Computed values

Ag$_{2}$CrF$_{5}$ (space group Immm, orthorhombic) by r2SCAN+U shifted to the HSE06 gap → index of refraction for a-polarized light (589 nm) 1.66, real part of the refractive index for E ∥ b at 589 nm 1.71, refractive index along the c axis at 589 nm 1.76